Calculated properties

An ordered monolayer of the alcohol C8H18O (R-OH → RO* + ½ H2, R = octyl) on bare Ag(111) (4.63 molecules per nm², 1 per cell) was studied in optB88-vdW on rev-vdW-DF2 geometries (remark: this kind of calculation missed its lab check; such changes were mostly too negative; noisy by about 0.05 eV), where its work function difference (coated minus uncoated) equals -0.84 eV.

acetic acid adsorbed on bare anatase TiO2(001) (adsorbed without dissociation, 0.78/nm²) was studied in rev-vdW-DF2//r2SCAN+rVV10 (remark: the real surface's reconstruction is left out; the surface is metastable, as it has a lower form; at best metastable, as a reacted form is lower in r2SCAN+rVV10; a bond of the surface opens), where its E_ads (negative for stable adsorption) equals -1.86 eV.

Within r²SCAN, an In atom (bonded to 5 O; 3.49 Å from the defect) at an O vacancy with one H 4.0 Å away (charge -1; as H on metal; the missing O was bonded to 2 In and 2 Zn; the metals nearest to the vacant site are Ga at 1.6 Å, In at 1.6 Å, Zn at 2.1 Å, Ga at 3.2 Å and Zn at 3.4 Å) in non-crystalline In–Ga–Zn oxide with [In]:[Ga]:[Zn] = 3:1:1 (remark: not checked against measurements; a learned potential made the glass; it may ionize in a larger cell; metals trap two of the electrons, and in HSE06 such forms are almost never as stable as charge +1; without the cell's charged background, about 0.2 eV higher per unit of positive charge; with the core hole its sign may differ) is found to have an initial-state indium 1s core-electron binding energy minus its mean value in the film without defects of -0.24 eV and an initial-state ΔBE(In 1s) vs. the same atom without the defect of -0.21 eV.

Within r²SCAN, a pair of Mn atoms, each substituting for Ir, in cubic Ir (Fm-3m) (108 atoms in the defect-free supercell) is found to have a Mn–Mn distance in the lowest-energy configuration found of 4.72 Å.

the gas-phase reaction Mo(PF3)5 → Mo(PF3)4 + PF3 was studied in a collision-limit estimate on CCSD(T)//PBE0-D3(BJ) (remark: not checked against measurements), where its log10 of the upper-bound first-order rate constant (s⁻¹) in the high-pressure limit at 200 °C equals 0.9, its log10 of the upper-bound first-order rate constant (s⁻¹) in the high-pressure limit at 300 °C equals 4.1 and its log10 of the upper-bound first-order rate constant (s⁻¹) in the high-pressure limit at 400 °C equals 6.3.

Within rev-vdW-DF2, the reaction SiCl2I2* → SiClI2* + Cl* on Ni/Si-terminated NiSi(010) (axes b < a < c) (remark: not checked against measurements) is found to have an energy of reaction with all species adsorbed separately of -1.35 eV.

Within harmonic transition-state theory on optB88-vdW//rev-vdW-DF2, the reaction H2O* → OH* + H* on Ru(0001) precovered with 0.6 cymene per nm² (1.59 nm² cell, cymene: p-cymene) (remark: the same calculation in rev-vdW-DF2 missed its lab check on clean surfaces' barriers; any barrier to entering the layer is left out) is found to have a log10 of the reactive sticking coefficient at 300 °C, neglecting site blocking by the layer of -2.5.

The chlorine–tantalum complex (Cl_O–Ta_Zr) in monoclinic ZrO2 (net charge -2, at the O lattice position having 3 Zr atoms 2.05 to 2.16 Å away) was studied in r²SCAN, where its Bader partial charge q on one zirconium atom lying 4.1 Å from the defect center equals 2.48 e, its average net Bader charge of 2 oxygen atoms at a distance of 4.5 Å from the defect centre equals -1.33 e and its Bader partial charge q on one oxygen atom lying 4.7 Å from the defect center equals -1.37 e.

Within r²SCAN, an O atom (bonded to 2 In and 2 Zn; 3.00 Å from the defect) at an O vacancy holding one H (charge +1; as H on metal; the missing O was bonded to 1 In, 1 Ga and 2 Zn; nearest metals Ga at 1.8 Å, Zn at 2.0 Å, In at 2.5 Å, Zn at 2.6 Å and Ga at 3.2 Å) in amorphous In-Ga-Zn oxide (In:Ga:Zn = 1:1:4) (remark: not checked against measurements; a learned potential made the glass; without the cell's charged background, about 0.2 eV higher per unit of positive charge; with the core hole its sign may differ) is found to have an initial-state oxygen 1s core-electron binding energy minus its mean value in the film without defects of 0.62 eV and an initial-state ΔBE(O 1s) vs. the same atom without the defect of 0.10 eV.

Within PBE0-D3(BJ) on r2SCAN+rVV10 geometries, one N2 molecule in non-crystalline Ga2O3 (lowest-energy site in one cell, centered 0.77 Å from the nearest atom of the pristine glass, shortest contact N–O 2.48 Å) (remark: not checked against measurements; a learned potential made the glass; bonds of the glass change) is found to have an energy of solution from the gas phase (negative if energetically favourable) of 1.01 eV.

Within B3LYP-D4/C-PCM, the second transition state in the aqueous oxidation of the Ge-Ge bond of Ge(OH)F2-GeH3 (a cluster model of germanium) by peracetic acid (3 further explicit waters, etchant at 1 mol/L, multistep oxidation; at this point: H transfer) is found to have a germanium–germanium separation along the bond to the leaving group of 6.785 Å and a magnitude of the imaginary wavenumber of 533 cm^-1.

the gas-phase ligand exchange PtH(MeCp)(CH3)2 + AlH3 → PtH2(MeCp)(CH3) + AlH2(CH3) was studied in transition-state theory with Eckart tunneling on ωB97M-V//ωB97X-D3(BJ) (remark: not checked against measurements), where its decadic logarithm of the reaction rate constant in cm³ per molecule per second at 100 °C in the high-pressure limit equals -18.8, its decadic logarithm of the reaction rate constant in cm³ per molecule per second at 200 °C in the high-pressure limit equals -17.8, its decadic logarithm of the reaction rate constant in cm³ per molecule per second at 300 °C in the high-pressure limit equals -17.2 and its decadic logarithm of the reaction rate constant in cm³ per molecule per second at 400 °C in the high-pressure limit equals -16.7.

The arsenic–magnesium complex (As_Ga–Mg_Ga) in GaAs (lowest formation energy configuration for each q) was studied in HSE, where its lowest principal elastic dipole moment at charge 0 (positive sign: defect expands the lattice) equals 4.6 eV, its intermediate eigenvalue of the elastic dipole tensor in charge state 0 (positive for lattice expansion) equals 6.6 eV and its largest eigenvalue of the defect force-dipole tensor at charge 0 (positive when the defect expands the lattice) equals 7.4 eV.

Within harmonic transition-state theory on optB88-vdW//rev-vdW-DF2, AlCl2F* → AlClF* + Cl* on D0₂₃-ZrAl3(110), Al-terminated (remark: the same calculation in rev-vdW-DF2 missed its lab check on barriers) is found to have a lg(k_fwd/s⁻¹) at 200 °C of 10.7, a lg(k_fwd/s⁻¹) at 300 °C of 11.1, a lg(k_fwd/s⁻¹) at 400 °C of 11.3, a 300 °C reverse rate constant per site at unit coverages, log10(k/s⁻¹) of 11.5 and a log10 of the reactive sticking coefficient at 300 °C of 0.0.

N on Si's site near the interface of pseudomorphic Si0.75Ge0.25 on Si(001) (0.3 Å into the Si from interface 1, at a site bonded to 4 Si) was studied in HISS (remark: one site in one model; the same calculation in HSE06 missed its lab check), where its U_eff = E(q+1) + E(q−1) − 2E(q) at q = 0 equals 0.76 eV.

Within r²SCAN, the Ge interstitial near the interface between HfO2/SiO2 and Si0.75Ge0.25(001) strained to Si (2.3 Å into the amorphous SiO2 from interface 4, the lower (001) face of Si0.75Ge0.25 against SiO2, bonded to 3 O at charge +2, bonded to 1 H + 1 O + 1 Si at charge 0) (remark: one site in one model; shallow levels aren't counted; the defect moves or rebonds away from this site) is found to have a stable charge state q for EF anywhere in the Si0.75Ge0.25 band gap of 0.00 e.

Within rev-vdW-DF2//r2SCAN+rVV10, the reaction PbBr* + F* + HBr(g) → PbBr2* + HF(g) at a top Pb atom (originally bonded to 7 F) on (111)-oriented β-PbF2 surface (periodic surface cell, 1.35 nm² in area) (remark: not checked against measurements; may include a rearrangement of the surface) is found to have a reaction energy for uptake of the ligand of -0.30 eV.

The recoil ejection of Mo from the surface of initially bare Mo(100), then modified (added N: 7.6 per nm²) (kick along the outward normal to the Mo atom, which has 9 Mo-Mo and 4 Mo-N bonds to the surface and lies 0.35 Å below the highest atom, 0.79 nm² cell at 0 K) was studied in r²SCAN (remark: this method missed its lab check on differences between elements' cohesive energies), where its rigid dissociation energy for loss of neutral Mo (no atoms relaxed) equals 7.53 eV.

The reaction Hf(py)2* + 4 F* → Hf vacancy + HfF4(py)2(g) (py = pyridine) at a top Hf atom (originally bonded to 6 F; already out on the surface, 6.3 Å from its lattice site) on fluorinated (-111) surface of monoclinic HfO2 with 18.3 F atoms per nm² (restructured surface, 1.31 nm² supercell) was studied in RPBE//r2SCAN+rVV10 (remark: not checked against measurements; crowded by its periodic images; the surface has many rebuilt forms, and lower ones may exist; the surface is metastable, as it has a lower form), where its desorption energy (E_des) of the etch product equals 0.42 eV.

Within GGA-PBEsol, the band of the symmetric C-H stretch of CH3 bonded to C (the lower in wavenumber of 2 such; one mode per cell) at the reacting site before the step (O)2Hf(NEtMe)2* + H2O → (O)2Hf(NEtMe)(OH)* + HNEtMe (earlier: Hf(NEtMe)4 binds at O-H and loses NEtMe as HNEtMe, then the grafted group loses NEtMe as HNEtMe to another O-H) on amorphous SiO2 surface carrying 4.1 × 10¹⁴ OH/cm² (computational cell 1.5 nm² in area) (remark: not checked against measurements; one small patch, and a learned potential made the glass) is found to have an absolute IR intensity A per cell (E-field perpendicular to the surface) of 6.5 km/mol.

Within ωB97M-V//r2SCAN+rVV10, the ligand transfer F* + TiCl4 → Cl* + TiFCl3, which hands Cl to a top Hf atom (originally bonded to 5 F and 3 O; already with 2 Cl in place of as many F; already 2.8 Å from its original site) on fluorinated (-111) surface of monoclinic HfO2 with 18.3 F atoms per nm² (periodic surface cell, 1.31 nm² in area) (remark: r2SCAN+rVV10 missed its lab check on barriers; a higher saddle may lie on the way; a ligand has nearly transferred in the adsorbed state; a lower path may exist; the barrier may be largely the molecule's release from another site; the starting surface has a lower form; the surface is metastable, as it has a lower form) is found to have a reaction barrier with respect to the adsorbed reactant of 1.60 eV.

the gas-phase ligand exchange Hf(CH3)3I + Al(CH3)3 → Hf(CH3)4 + Al(CH3)2I was studied in ωB97X-D3(BJ), where its reaction entropy ΔSr (298 K, 1 bar) equals 2.0 J/(mol K) and its zero-point energy correction to the reaction enthalpy equals -2.1 kJ mol⁻¹.

the silicon nitride wet-etch step in which water, aided by NH3, cleaves the Si-N bond of the model cluster Si(NHSiH3)(NH2)2-NHSiH3 in aqueous solution (with 3 extra explicit water molecules and 1 M etchant, via an associative route) was studied in LC-ωPBE-D3(BJ)/SMD//B3LYP-D4 (remark: this method missed its lab check), where its relative Gibbs energy of the post-reaction complex (25 °C, separated reactants as zero) equals -26.5 kJ mol⁻¹.

the reaction Ta(NH3)I* → Ta(NH2)(HI)* on N-terminated ε-TaN(10-11) was studied in RPBE//rev-vdW-DF2 (remark: this method puts whole depositions too far uphill), where its energy of reaction with all species adsorbed separately equals 1.41 eV.